DFT results

- rhombohedral La4Ti3O12 [R-3]: DFT-r2SCAN depth of the self-trapped hole's level 1.75 eV, hole self-trapping energy 0.52 eV
- hexagonal La3HfBi5 [P6_3/mcm]: DFT-r2SCAN bulk modulus 57 GPa
- CdPd3S4 [P42/m], neutral Pd vacancy, Pd-rich: r²SCAN+rVV10 formation energy 2.4 eV
- (0001)-oriented CaCu5-type YCu5 surface: DFT-r2SCAN surface energy 1.6 J/m2
- orthorhombic NaCuZrSe3 [Pnma]: DFT-r2SCAN volume 23 Å³/atom
- monoclinic FeGe: DFT-r2SCAN formation energy 0.0 eV/atom
- monoclinic Mg2CdTe3 [Cc]: HSE06+D3 calculated least direct gap 2.87 eV, calculated band gap with spin-orbit coupling 2.58 eV, density 4.63 g/cm³, energy above competing phases 48 meV/atom
- Bi3InO6 [R-3]: DFT-HSE06 calculated band gap 3.5 eV
- CdAl4As4S [R3m]: the study of doping limits (r²SCAN, against HSE06's band edges) n-type doping limit below the conduction-band bottom 0.56 eV, p-type doping limit above the valence-band top 0.46 eV, higher doping limit 0.56 eV
- monoclinic ZnNi4O5 [C2/m]: r²SCAN+U largest atomic moment 1.67 μB, magnetisation 0.00 T, lead of parallel spins over the best other order -81 meV per magnetic atom
- orthorhombic Ba2PtAu [Amm2]: DFT-r2SCAN formation energy -0.8 eV/atom
- monoclinic VMoSi4 [P2]: DFT-r2SCAN surface energy of the lowest termination of the easiest face 2.05 J/m², work function of the lowest termination of the easiest face 4.74 eV
- (103)-oriented tetragonal Ba11Sr4LaO16 surface [I4/mmm]: DFT-r2SCAN surface energy 0.5 J/m2
- hexagonal YHf3N4 [P6_3/mmc], Co_i center: DFT-r2SCAN binding energy of one added Co atom -5.52 eV, volume that one added Co atom takes up 16.1 Å³, change of the cell's net moment with one Co atom added 0.00 μB
- monoclinic Li5GaGe2O8 [Pc], pair: Ga Li: a learned potential cost of the cheapest exchange of two atoms by a learned potential, in cells that it relaxed and DFT didn't 0.08 eV, height of the lowest other order in the smallest cells, or in any if it lies clearly below the crystal, by a learned potential, in cells that it relaxed and DFT didn't -14 meV per atom
- orthorhombic UWSi [Pnma]: DFT-r2SCAN formation energy -0.3 eV/atom